When a C atom (bonded to H and 2 C, and to 2 Co of the surface) of intact adsorbed MgCp2 on bare Co(0001) slab (coverage = 1.19/nm2) is calculated with r²SCAN ΔSCF on r²SCAN+rVV10 geometries (remark: its lab check passed, but had no case like this; partly dissociated, with a bond stretched by over 18%; at best metastable, as a reacted form is lower), the C 1s BE (vs. E_F, one-point calibration to experiment) is 284.63 eV.
We ran PBEsol ΔSCF on r²SCAN+rVV10 geometries on a C atom (in C8H19O3Ti; bonded to O and 3 C; one of 2 alike) of the adsorbed product of the step O-Ti(OtBu)3* + H2O → O-Ti(OH)(OtBu)2* + tBuOH (earlier: Ti(OtBu)4 binds at O-H and loses OtBu as tBuOH) on hydroxylated anatase TiO2(001), with 4.7 terminal OH per nm² (coverage 0.78 per nm²) (remark: its lab check passed, but had no case like this; the real surface's full reconstruction is left out; the product may have lower forms) and found that its BE(C 1s) relative to E_vac of the surface prior to adsorption (single-line experimental calibration) is 291.97 eV.
When a C atom (in a molecule with no bond to the surface; bonded to 3 H and O; one of 3 alike) of intact adsorbed PO(OMe)3 on low-cristobalite SiO2 (101) facet terminated by single silanols at 4.9/nm² (coverage = 0.61/nm2) is calculated with HSE06 ΔSCF on r²SCAN+rVV10 geometries (remark: its lab check passed, but had no case like this), the BE(C 1s) relative to E_vac of the surface prior to adsorption (single-line experimental calibration) is 292.83 eV.
When a C atom (bonded to H, O and 2 C) of intact adsorbed iPrOH on bare bixbyite In2O3(111) (coverage 0.56 per nm²) is calculated with PBEsol ΔSCF on r²SCAN+rVV10 geometries, the BE(C 1s) relative to E_vac of the surface prior to adsorption (single-line experimental calibration) is 292.06 eV.
When a C atom (bonded to N and 2 C; one of 2 alike) of intact adsorbed benzotriazole on bare CoSi2(111), ending in a Si-Co-Si trilayer (coverage 0.91 per nm²) is calculated with RPBE ΔSCF on r²SCAN+rVV10 geometries (remark: its lab check passed, but had no case like this), the C 1s BE (vs. E_F, one-point calibration to experiment) is 285.98 eV.
We ran HSE06 ΔSCF on r²SCAN+rVV10 geometries on a C atom (in C5H13AlO; bonded to 3 H and C; one of 2 alike) of reacted AlMe2(OiPr) (turned into C5H14AlO2 (with OH from the slab, on Si)) on dimerized (100) face of Si0.5Ge0.5, each dimer carrying OH on its silicon atom and H on its germanium atom, with the OH groups zigzagging from side to side along the row (coverage = 0.82/nm2) (remark: its lab check passed, but had no case like this; one random arrangement of the alloy; other products may be lower) and found that its BE(C 1s) relative to E_vac of the surface prior to adsorption (single-line experimental calibration) is 288.98 eV.
We ran RPBE ΔSCF on r²SCAN+rVV10 geometries on a C atom (in C2H6Al; bonded to 3 H and Al; one of 2 alike) of the adsorbed product of the step AlMe3 → AlMe2* + Me* on bare Au(111) slab (coverage = 0.86/nm2) (remark: its lab check passed, but had no case like this; the real surface's full reconstruction is left out; the product may have lower forms) and found that its C 1s BE (vs. E_F, one-point calibration to experiment) is 282.87 eV.
We ran PBEsol ΔSCF on r²SCAN+rVV10 geometries on a C atom (bonded to H and 2 C; one of 4 alike) of adsorbed MgCp2 (with a ligand detached from its metal) on clean (110) surface of NiAl (coverage = 1.08/nm2) (remark: its lab check passed, but had no case like this; partly dissociated, with a bond stretched by over 18%) and found that its C 1s BE (vs. E_F, one-point calibration to experiment) is 283.99 eV.
When a C atom (in CH3Ga; bonded to 3 H and Ga) of reacted GaMe3 (split into CH3Ga (on Pd) and 2 × CH3 (on Pd)) on bare Pd(111) slab (coverage = 0.95/nm2) is calculated with r²SCAN ΔSCF on r²SCAN+rVV10 geometries (remark: its lab check passed, but had no case like this; other products may be lower), the C 1s BE (vs. E_F, one-point calibration to experiment) is 283.56 eV.
We ran PBEsol ΔSCF on r²SCAN+rVV10 geometries on a C atom (in a molecule with no bond to the surface; bonded to 3 H and C; one of 2 alike) of intact adsorbed Ru(EtCp)2 on (0001) surface of β-Si3N4 with NH2 and NH coverages of 6.0 and 6.0 nm⁻² (coverage = 0.67/nm2) (remark: its lab check passed, but had no case like this) and found that its BE(C 1s) relative to E_vac of the surface prior to adsorption (single-line experimental calibration) is 289.10 eV.
When a C atom (bonded to H, 2 C and Zr, and to W of the surface; one of 2 alike) of intact adsorbed ZrCp(NMe2)3 on bare W(110) slab (coverage = 0.88/nm2) is calculated with RPBE ΔSCF on r²SCAN+rVV10 geometries (remark: its lab check passed, but had no case like this; partly dissociated, with a bond stretched by over 18%), the C 1s BE (vs. E_F, one-point calibration to experiment) is 284.20 eV.
When a C atom (bonded to H and 2 C, and to Mg of the surface) of intact adsorbed hexafluoroacetylacetone (enol) on clean (100) surface of MgO (coverage = 0.71/nm2) is calculated with HSE06 ΔSCF on r²SCAN+rVV10 geometries (remark: its lab check passed, but had no case like this; at best metastable, as a reacted form is lower; a bond of the surface opens), the BE(C 1s) relative to E_vac of the surface prior to adsorption (single-line experimental calibration) is 288.57 eV.
When a C atom (in a molecule with no bond to the surface; bonded to H and 2 C; one of 4 alike) of intact adsorbed benzotriazole on hydroxylated α-Al2O3(0001), with 15.3 bridging OH per nm² (coverage 0.73 per nm²) is calculated with HSE06 ΔSCF on r²SCAN+rVV10 geometries (remark: its lab check passed, but had no case like this), the BE(C 1s) relative to E_vac of the surface prior to adsorption (single-line experimental calibration) is 289.58 eV.
We ran RPBE ΔSCF on r²SCAN+rVV10 geometries on a C atom (bonded to 3 C) of intact adsorbed Pt(MeCp)Me3 on bare Ru(0001) slab (coverage = 0.99/nm2) (remark: its lab check passed, but had no case like this; partly dissociated, with a bond stretched by over 18%; at best metastable, as a reacted form is lower) and found that its C 1s BE (vs. E_F, one-point calibration to experiment) is 284.06 eV.
When a C atom (in C5H5; bonded to H and 2 C, and to Al of the surface) of the adsorbed product of the step RuCp2 → Ru(C5H5)* + C5H5* on bare Al(111) (coverage 0.91 per nm²) is calculated with PBEsol ΔSCF on r²SCAN+rVV10 geometries (remark: its lab check passed, but had no case like this; the product may have lower forms), the C 1s BE (vs. E_F, one-point calibration to experiment) is 284.34 eV.
We ran PBEsol ΔSCF on r²SCAN+rVV10 geometries on a C atom (bonded to 3 H and N; one of 2 alike) of intact adsorbed SiMe3(NMe2) on bare Cu(100) slab (coverage = 0.99/nm2) (remark: its lab check passed, but had no case like this) and found that its C 1s BE (vs. E_F, one-point calibration to experiment) is 285.60 eV.